When Zr₆HfN₇ in I4/mmm is calculated with PET-OMAD-S (machine-learned potential), the modulus of rigidity (Hill average) is 136.8 GPa, the Hill-averaged Young's modulus is 346.1 GPa, the C11 is 418.7 GPa, the C12 is 218.9 GPa, the C13 is 98.63 GPa and the C33 is 541.3 GPa.
We ran PET-OMat-S (machine-learned potential) on Ag(Co) (14-fold site) in Al₅Ni₂Co₂Ru in Cm (1 out of 6) and found that its substitutional energy is 1.45 eV.